* GeSi7 [P-43m]: r2SCAN, Reuss's bound at 300 K bulk modulus (Reuss bound) at 300 K calculated with r²SCAN 92.0 GPa